DFT results

HSE06@PBE predicts that an isolated sheet of In₂SeS [P6₃mc, no. 186] (layer number N = 1) (remark: doubtful) has an electron affinity (EA) of 4.33 eV.

HSE06 hybrid DFT gives neutral V_Sb in a sheet of BiSbSeTe₂ (35-site supercell) (remark: doubtful) an electron affinity (EA) of 5.53 eV.

PW91 predicts that the (110) surface of zinc-blende GaSb [F-43m] (13.2 Å film) has an electron affinity (EA) of 3.94 eV. In the lab, the (110) surface of GaSb (F-43m) shows an electron affinity of 4.06 eV (single crystal, (110) face, photoelectric threshold minus gap).

PBEsol+D3 predicts that a (110)-oriented surface of 3C-SiC [F4̄3m, no. 216] (9.3-Å-thick slab passivated with hydrogen) has an electron affinity (EA) of 3.13 eV.

GGA-PBEsol gives the (110) surface of zinc-blende BP [F-43m] (14.4 Å film) an electron affinity (EA) of 5.23 eV.

DFT-LDA gives a (010)-oriented surface of In₂Al₂N₃As [Cm, no. 8] (thickness t = 8.8 Å) an electron affinity (EA) of 4.63 eV.

r2SCAN meta-GGA predicts that a (010)-oriented surface of HfZrO₄ [Pmmn, no. 59] (thickness t = 8.9 Å) has an electron affinity (EA) of 1.77 eV.

DFT-LDA predicts that a (0001)-oriented surface of SnO₂ [P3₂21, no. 154] (thickness t = 10.6 Å) has an electron affinity (EA) of 5.79 eV. Experiment gives SnO2 (P42/mnm) an electron affinity of 4.8 eV.

GGA-PBEsol predicts that an isolated sheet of SnGeSe₄ has an electron affinity (EA) of 5.51 eV.

r2SCAN+D4 predicts that the (100) surface of KAuS [Cmcm] (15.7 Å film) has an electron affinity (EA) of 2.10 eV.

HSE06@PBE predicts that a (010)-oriented surface of AgTlTe [Pnma, no. 62] (thickness t = 9.7 Å) has an electron affinity (EA) of 3.42 eV.

DFT-LDA predicts that a (112̄0)-oriented surface of InGaAlP₃ [P3m1, no. 156] (thickness t = 6.0 Å) has an electron affinity (EA) of 5.00 eV.